First-principles data

orthorhombic Mg-Rh-Pd compound Mg₅RhPd₆ (Immm) by r2SCAN → interband ε2 (3 eV) 9.0, interband ε2 (5 eV) 4.9